Q: What does r²SCAN+rVV10//rev-vdW-DF2 give for CH3NCH* → CH2NCH* + H* on Al/Cu-terminated η2-CuAl(001) (axes b < c < a) (remark: the same calculation in rev-vdW-DF2 missed its lab check; the barrier may be too low, as DFT didn't follow the whole path)?
A: The activation energy from the adsorbed reactant is 1.23 eV.

Q: What does LAK on r²SCAN geometries give for a Zn atom (bonded to 4 O; 3.87 Å from the defect) at an O vacancy (charge +2; the missing O was bonded to 2 In and 2 Zn; nearest metals Zn at 2.2 Å, Zn at 2.2 Å, Ga at 2.7 Å, In at 2.8 Å and In at 2.9 Å) in In-Ga-Zn oxide (amorphous, 1:1:4 metal atomic ratio) (remark: such values missed their lab check; a learned potential made the glass)?
A: The C_Q (e²qQ/h) of ⁶⁷Zn is 19.2 MHz.

Task: estimate the HISS result for vacant O site near the boundary between non-crystalline La2O3 and non-crystalline HfO2 (0.5 Å from interface 1 in a-La2O3, coordinated by 1 Hf and 3 La, E_F at the a-La2O3 VBM, chemical potential referenced to O2 molecules) (remark: one site in one model; not checked against measurements).
Answer: E_form(q = +1) 2.52 eV, E_form(q = 0) 6.72 eV, E_form(q = -1) 11.60 eV and E_form(q = -2) 16.76 eV

Q: What does r2SCAN give for Ar trapped at a vacancy of Si in RuSi in Pm-3m (Ar next to 8 Ru and 6 Si) (remark: rough, from a coarse k-mesh)?
A: The defect relaxation volume is 10.6 Å³.

Q: What does r²SCAN+rVV10 give for the etch step (*O)3SiF + HCl(g) + NH3(g) → (*O)2SiClF + *OH + NH3(g) (HCl breaking the Si-O back bond, with NH3 as the proton's relay) on (101) surface of α-cristobalite SiO2 with a single-silanol density of 4.9 nm⁻² (periodic slab with a lateral area of 1.63 nm²) (remark: not checked against measurements; a better way to the gas may need less; the product is barely a minimum)?
A: The energy required to desorb the volatile reaction product is 0.62 eV.

Task: estimate the PBEsol on HSE06 geometries result for the Si_C–F_i pair in 4H-silicon carbide (4H polytype, charge 0, spin 1/2, on the hexagonal site of C, about Cs symmetry, nucleus: Si with 3 C at 1.84 to 1.86 Å and 1 Si at 2.24 Å, 2.24 Å from the atom with the most spin) (remark: this charge is never the stable one; the isotropic part lacks core polarization).
Answer: isotropic hyperfine constant a(²⁹Si) -83.8 MHz and ²⁹Si dipolar hyperfine coupling T (A∥ = a_iso + 2T) -32.4 MHz

Q: What does r²SCAN on HSE06 geometries give for Se on O's site in monoclinic HfO2 in P21/c (charge +1, spin 1/2, on the O site with 3 Hf at a mean 2.08 Å, about C1 symmetry, nucleus: Hf with 6 O at 2.04 to 2.19 Å and 1 Se at 2.49 Å, 2.49 Å from the atom with the most spin) (remark: this charge is never the stable one; the isotropic part lacks core polarization)?
A: The ¹⁷⁷Hf isotropic hyperfine parameter a_iso is -15.6 MHz and the ¹⁷⁷Hf dipolar HFC A_dip (A∥ = A_iso + 2A_dip) is -0.76 MHz.

Task: estimate the PBEsol (partly with r²SCAN force constants) + T-matrix result for Se_O in c-indium(III) oxide (charge state q = 0) (remark: not checked against measurements).
Answer: first (lowest) phonon-scattering resonance frequency, from phase shifts, whether sharp or broad 2.0 THz